When the gas-phase dissociative ionization e⁻ + Si(NH2)(OMe) → Si(OMe)⁺ + NH2 + 2 e⁻ is calculated with PBE0-D3(BJ)//ωB97X-D3(BJ) (remark: not checked against measurements), the thermochemical threshold at 0 K is 10.67 eV.
When Mo((CH3)3CN)2(N(CH3)2)2(NH) adsorbed on Mo/N-terminated β-Mo2N(001) is calculated with r²SCAN+rVV10//rev-vdW-DF2 (remark: the same calculation in rev-vdW-DF2 missed its lab check), the formation energy referenced to solid Mo and gas-phase CH4, NH3 and H2 is 6.33 eV.
We ran HSE06 on r²SCAN geometries on an O atom (bonded to 1 Ga and 3 Zn at 1.84 to 2.14 Å) in amorphous Ga-Zn oxide (Ga:Zn = 1:2) (defect-free, quenched sample 2) (remark: such values missed their lab check; a learned potential made the glass; the sign means little, as η is near 1) and found that its ¹⁷O quadrupolar coupling constant C_Q is -3.47 MHz.
We ran DFT (r2SCAN) on a Zn atom (bonded to 3 O; 2.95 Å from the defect) at interstitial H (charge -1; as a hydroxyl; nearest metals In at 2.7 Å, In at 2.8 Å, In at 2.8 Å, Ga at 2.8 Å and Ga at 2.9 Å) in amorphous InGaZnO4 of low density (4.75 g/cm³) (remark: such values missed their lab check; a learned potential made the glass; it may ionize in a larger cell; metals trap two of the electrons, and in HSE06 such forms are almost never as stable as charge +1; includes a lasting rearrangement of the glass) and found that its ⁶⁷Zn quadrupolar coupling constant C_Q is 48.8 MHz and its asymmetry ηQ of the quadrupole coupling tensor is 0.77.
When ordinary Ga–O bond in the vicinity of the interface of amorphous HfO2 on amorphous InGaZnO4 (1.4 Å into the amorphous InGaZnO4 from interface 1, total charge 0, reaction: among the atoms of Ga-O + HF, a step that breaks Ga-O, In-O, In-O, In-O, In-F, In-O, In-O, Zn-O, Zn-O, O-Hf, O-Hf and Hf-O and forms Ga-F, Ga-O, Ga-O, Ga-O, In-O, In-O, In-O, In-O, Zn-O, O-Hf, Hf-O, Hf-O and Hf-H) is calculated with RPBE (remark: one path at one site in one model; a more direct path may be much lower; may include a change elsewhere in the stack; not checked against measurements), the forward reaction barrier is 1.38 eV and the energy of the transition state relative to the final state is 0.30 eV.
When a-HfO2/a-Al2O3 interface with a nearby oxygen vacancy (z = 0.5 Å into a-HfO2 (z = 0 at interface 2), bonding neighbors: 1 Al, 3 Hf) is calculated with TASK (remark: one site in one model; a metastable level in HSE06; not converged with the cell's size; the same calculation in HSE06 missed its lab check), the (-1/-2) charge transition level above the VBM of amorphous HfO2 is 3.35 eV.
We ran HSE06 + Boltzmann transport with a constant relaxation time on triclinic iridium ditelluride (space group P-1) (structure optimized with r2SCAN, axes chosen so that c > b > a) (remark: the same calculation in r2SCAN missed its lab check on Hall coefficients for a constant mean free path; without dispersion, so weakly bound layers or chains may lie too far apart; the mean Hall coefficient's sign depends on the scattering that is assumed; so anisotropic that a polycrystal's value can lie far from the mean) and found that its direction-averaged initial slope dρ_H/dB of the ordinary Hall resistivity at 295 K (negative if electron-like) is 0.361 ×10⁻¹⁰ m³/C.
When the aqueous-phase reaction between H2O2 and Ge(OH)(GeH3)3 forming H2O and Ge(OOH)(GeH3)3 (undissociated solutes at 1 mol L⁻¹ in pure water, no explicit solvent molecules) is calculated with PBE0-D3(BJ)/SMD//B3LYP-D4 (remark: checked against only a few measurements), the ΔrG(25 °C) is 3.5 kJ/mol.
We ran PBEsol on r²SCAN+rVV10 geometries on a short-circuited ZrB2(0001)/Hf0.5Zr0.5O2(001)/ZrB2(0001) capacitor with a polar Pca2_1 film and B-terminated electrodes (8 cation layers thick, ordered alloy, AlB2-type ZrB2 strained to match the film, abrupt interfaces, single domain, polarization relative to cubic fluorite) (remark: the same calculation in r2SCAN+rVV10 missed its lab check; includes any change in the interface's bonding) and found that its electron barrier change ΔΦn upon polarization switching (away from the electrode minus toward it) is -0.35 eV.
When a recoiling S atom in MoS2 (2H polytype, bonded to 3 Mo, 150-atom cell at 0 K, at r2SCAN+rVV10's lattice, kicked about 3° off [000-1], 128° from pointing at a bonded neighbour, on a line that passes 0.2 Å from the Mo atom 4.7 Å ahead, one trajectory after a recoil of 8.29 eV) is calculated with r²SCAN molecular dynamics, the excess potential energy over the defect-free crystal at t = 4.52 fs is 0.62 eV, the excess potential energy over the defect-free crystal at t = 6.17 fs is 1.04 eV, the excess potential energy over the defect-free crystal at t = 7.87 fs is 1.51 eV, the excess potential energy over the defect-free crystal at t = 11.47 fs is 2.54 eV, the excess potential energy over the defect-free crystal at t = 17.52 fs is 4.13 eV and the excess potential energy over the defect-free crystal at t = 27.79 fs is 6.17 eV.
When a lone Mo adatom at a step of Ir(100) whose edge runs along a close-packed row is calculated with RPBE, the step attachment energy at the ascending step edge, relative to the terrace (negative if bound to the step) is -0.191 eV.
When Cu2HfIn (space group Fm-3m) (structure optimized with r2SCAN) is calculated with r²SCAN + Boltzmann transport with a constant mean free path (remark: not checked against measurements), the transverse ordinary magnetoresistance Δρ/ρ0 (three-axis mean, B × mean free path = 100 T·nm) is 0.22 %, the transverse ordinary magnetoresistance Δρ/ρ0 (three-axis mean, B × mean free path = 1000 T·nm) is 11 %, the orbital magnetoresistance with field parallel to current (average of three axes, B times mean free path = 100 T nm) is 0.28 % and the orbital magnetoresistance with field parallel to current (average of three axes, B times mean free path = 1000 T nm) is 13 %.
When an inhibitor layer of trichloro(propyl)silane (bound by Si(nPr)Cl3 → SiC3H7* + 3 Cl*) on bare Mo(110) (1.54 nm² cell) is calculated with optB88-vdW//r²SCAN+rVV10 (remark: r2SCAN+rVV10 missed its lab check on layers' densities and losses; the first product reacted further), the saturation coverage θ_sat (filled until no sites remain or further molecules gain over 2.1 eV less than the first) is 2.0 molecules per nm².
When an O vacancy holding one H in amorphous In-Si oxide (In:Si = 5:1) (charge -1, with H bonded to In at 1.78 Å, In at 2.05 Å, and 2.47 Å from the nearest O) is calculated with DFT (r2SCAN) (remark: a learned potential made the glass; this method's wavenumbers just missed their lab check), the top harmonic frequency among the H vibrations is 1663 1/cm and the Bader charge of H is -0.43 e.
We ran DFT (PBEsol) on Ca-Ti co-doped wurtzite AlN with 25% Ca and 25% Ti on the cation sites (zero stress, one Al24Ca12Ti12N48 special quasirandom structure (SQS), single-domain) (remark: not checked against measurements) and found that its C11 is 236 GPa, its C12 is 129 GPa, its C13 is 113 GPa, its C33 is 177 GPa and its C44 is 73 GPa.
We ran CCSD(T)//ωB97X-D3(BJ) on the gas-phase DEA reaction CdCl2 + e⁻ → CdCl⁻ + Cl (remark: not checked against measurements) and found that its thermochemical threshold at 0 K is 1.48 eV.
When a surface Al atom (bonded to 3 O, and to Cl of the adsorbate; 0.6 Å above the adsorbate-free surface's top heavy atom; one of 3 alike) beside reacted PCl3 (split into P (on O) and 3 × Cl (on Al)) on bare α-Al2O3(0001) (coverage 0.73 per nm²) is calculated with PBEsol ΔSCF on r²SCAN+rVV10 geometries (remark: its lab check passed, but had no case like this; its calibration, in a metal, may not carry over; other products may be lower), the Al 2p3/2 binding energy (referenced to the vacuum level of the adsorbate-free surface, calibrated to one measured line) is 78.65 eV.
When a Zn atom (bonded to 5 O at 1.88 to 2.29 Å) in a-Ga-Zn-O (cation ratio Ga:Zn = 2:1) (non-defective cell, melt-quench realization 1) is calculated with DFT (r2SCAN) (remark: such values missed their lab check; a learned potential made the glass), the ⁶⁷Zn quadrupolar coupling constant C_Q is -32.7 MHz and the asymmetry ηQ of the quadrupole coupling tensor is 0.05.
We ran r²SCAN-D4//ωB97X-D3(BJ) on the gas-phase oxidative addition Ni(CO)3 + HI → NiHI(CO)3 (remark: the same calculation in ωB97M-V missed its lab check on transition metals' reaction enthalpies; the path may end in a higher isomer of the product) and found that its enthalpy change from reactants to products at 298 K is -26.6 kJ/mol.
When WF3(ads) → WF2(ads) + F(ads) on the W(110) surface is calculated with optB88-vdW//rev-vdW-DF2 (remark: the same calculation in rev-vdW-DF2 missed its lab check), the forward barrier Ea,fwd, referenced to the adsorbed reactant is 0.66 eV.
When CH2C(O)O(a) → CH2(a) + CO2(a) on the cobalt (0001) surface is calculated with harmonic transition-state theory on r²SCAN+rVV10//rev-vdW-DF2 (remark: the same calculation in rev-vdW-DF2 missed its lab check on barriers), the log10 k_fwd (s⁻¹) at 200 °C is 4.1, the log10 k_fwd (s⁻¹) at 300 °C is 5.7, the log10 k_fwd (s⁻¹) at 400 °C is 6.8 and the log10 of the reverse rate constant in s⁻¹ at 300 °C, per site at unit coverages is 9.1.
We ran DFT (PBEsol) on randomly placed Si vacancies in NbSi2 (niobium disilicide) (space group P6_222) (c = 12.2/100 per lattice site, or 18% relative to Si sites only) (remark: many defects may have changed form on relaxing; not fully relaxed) and found that its mass density is 5.53 g/cm³ and its volumetric strain with respect to the ideal crystal with an equal number of sites (error bar of at least 0.5 percentage points) is -3.8 %.
When a fluorine-for-oxygen substitution (F_O) in LiNbO3-type lithium tantalate is calculated with DD-RSH-CAM (remark: a further charge may be stable; this method missed its lab check), the highest stable charge state is 1 e and the minimum stable charge q_min is 0.00 e.
We ran optB88-vdW//r²SCAN+rVV10 on benzotriazole adsorbed on bare TiN(100) (1.16 nm² cell) (remark: not checked against measurements) and found that its molecular adsorption energy (negative if bound) is -1.53 eV.